AgInSTe in I212121, Al substituting for In, 1 in 8 by DFT-PBEsol → substitution energy -0.72 eV
thortveitite-type Co2P2O7, Bi replacing Co, 1/6 substitution by DFT-PBEsol → substitution energy -1.00 eV
Pt3RhCa2Si4 in No. 21, Zn replacing Si (site 3 of 3), 1/12 substitution by DFT-r2SCAN → substitution energy 0.92 eV
ScTiCo2 in P4/mmm, Nb substituting for Sc, 1 in 8 by DFT-r2SCAN (remark: doubtful) → substitution energy 0.62 eV
Zn3BeSe4 in No. 215, As replacing Se, 1/16 substitution by r2SCAN+D4 → substitution energy 2.29 eV
W2NbTaC3 in No. 160, N replacing C (site 3 of 3), 1/12 substitution by DFT-PBEsol → substitution energy -0.82 eV
CaSr2BaTe4 in No. 10, Cl replacing Te (next to 2 Ba, 1 Ca and 3 Sr), 1/16 substitution by r2SCAN+rVV10 → substitution energy -0.27 eV
Sn3Ge8Si3 in Cm, In substituting for Ge (site 5 of 8), 1 in 16 by PET-MAD-S 1.6 (machine-learned potential) → substitution energy 0.16 eV
Zn7MgS7Te in No. 1, Sb replacing Zn (site 3 of 7), 1/14 substitution by BLYP (remark: doubtful: it includes the strain energy of another functional's geometry) → substitution energy 3.19 eV
In2Ag2Ca in No. 69, Na replacing Ca, 1/6 substitution by PET-OMAD-S (machine-learned potential) → substitution energy 1.24 eV
Heusler AlCu2Ti, Zn replacing Al, 1/8 substitution by optB88-vdW (remark: doubtful: it includes the strain energy of another functional's geometry) → substitution energy 0.29 eV
ZnCdS2 in No. 25, P replacing S (next to 4 Cd), 1/12 substitution by PET-OMat-S (machine-learned potential) → substitution energy 2.08 eV
Cu2Ag3La2 in No. 12, Pb replacing Ag (11-fold site), 1/12 substitution by SevenNet-l3i5 (machine-learned potential) → substitution energy -0.10 eV
AlSc2Y in No. 99, In replacing Al, 1/8 substitution by r2SCAN+rVV10 → substitution energy -0.21 eV
tetragonal AlPt3 in No. 127, Li replacing Al, 1/8 substitution by DFT-HSE06 (remark: doubtful) → substitution energy 1.70 eV
La2MnIr3 in R-3m, Ru substituting for Ir, 1 in 12 by r2SCAN+rVV10 (remark: doubtful: it includes the strain energy of another functional's geometry) → substitution energy 1.02 eV